r²SCAN run on ZrSiS [P4/nmm], Se replacing S, substituted fraction x = 1/8 finished: calculated ε(lowest unoccupied) − ε(highest occupied) = 0.000 eV